DFT results

Formula  Case  Method  Remark  Result
splitting of surface-bound CH3CH into surface-bound CH3C and one hydrogen adatom on the molybdenum/silicon-terminated (110) face of tetragonal MoSi2  -  RPBE//rev-vdW-DF2  -  activation energy from the adsorbed reactant 0.16 eV
SiH3Cl(ads) → SiH2Cl(ads) + H(ads) on C54-TiSi2(131) (Si/Ti termination, a < b < c)  -  RPBE//rev-vdW-DF2  it probably has a faster way to split  activation energy from the adsorbed reactant 0.01 eV; saddle-point energy with respect to the gaseous reactant -0.69 eV
the reaction CNH2* → CNH* + H* on Sc/Si-terminated ScSi(010) (axes c < a < b)  -  RPBE//rev-vdW-DF2  the program warned about an electronic state  activation energy from the adsorbed reactant 0.87 eV
surface reaction SiCl3N(C(CH3)(NCH3))(CH3)(ads) → SiCl2N(C(CH3)(NCH3))(CH3)(ads) + Cl(ads) on CoSi2(111) with Si termination  -  optB88-vdW//rev-vdW-DF2  the same calculation in rev-vdW-DF2 missed its lab check; a lower, chelated state may have been missed; the saddle is mainly another motion than the bond's breaking  activation energy from the adsorbed reactant 0.78 eV
the reaction CH2C* → CH2* + C* on N-terminated ε-TaN(10-11)  -  rev-vdW-DF2  this method missed its lab check  activation energy from the adsorbed reactant 2.04 eV
decomposition of surface-bound MoOF4 to surface-bound MoF4 and oxygen adatom on Mo(111)  -  optB88-vdW//rev-vdW-DF2  the same calculation in rev-vdW-DF2 missed its lab check; it probably has a faster way to split; a reactant or product has no intact minimum; further bonds break past the saddle  activation energy from the adsorbed reactant 0.78 eV; saddle-point energy with respect to the gaseous reactant -3.93 eV
decomposition of surface-bound SiH2Cl2 to surface-bound SiH2Cl and chlorine adatom on Cu(111)  -  rev-vdW-DF2  this method missed its lab check  activation energy from the adsorbed reactant 0.42 eV; saddle-point energy with respect to the gaseous reactant -0.02 eV
reaction Al(N(CH3)2)(dmap)* → Al(dmap)* + N(CH3)2* on Al-terminated θ-CuAl2(001)  dmap: 1-dimethylamino-2-propoxide  optB88-vdW//rev-vdW-DF2  the same calculation in rev-vdW-DF2 missed its lab check; the saddle has no imaginary mode on a rigid slab  activation energy from the adsorbed reactant 0.72 eV
H atom transfer from adsorbed CH3CH(CH3)NCHC to the Si-terminated NiSi2(111) surface, leaving CH3C(CH3)NCHC*  -  optB88-vdW//rev-vdW-DF2  the same calculation in rev-vdW-DF2 missed its lab check  activation energy from the adsorbed reactant 1.34 eV
surface reaction cyclo[C(CH3)(SiH3)CHCHCHCH](ads) → MeCp(ads) + SiH3(ads) on PtSi(011) with Si termination (b < a < c setting)  -  r2SCAN+rVV10//rev-vdW-DF2  the same calculation in rev-vdW-DF2 missed its lab check  activation energy from the adsorbed reactant 1.27 eV; saddle-point energy with respect to the gaseous reactant -0.92 eV
reaction Ru(EtCp)(dmpd)* → Ru(dmpd)* + (EtCp)* on Ru(0001) precovered with 10.1 H per nm²  1.59 nm² cell, dmpd: 2,4-dimethylpentadienyl  r2SCAN+rVV10//rev-vdW-DF2  the same calculation in rev-vdW-DF2 missed its lab check on clean surfaces' barriers; the layer rearranges into a higher form than its reference, and a lower one may exist; the search may have missed a lower arrangement of the layer; DFT didn't follow the whole path; the saddle is mainly another motion than the bond's breaking  activation energy from the adsorbed reactant 1.60 eV
CH3CH(CH3)NCCHN(ads) → CH3C(CH3)NCCHN(ads) + H(ads) on CoAl(110) with mixed Al/Co termination  -  optB88-vdW//rev-vdW-DF2  the same calculation in rev-vdW-DF2 missed its lab check  activation energy from the adsorbed reactant 0.81 eV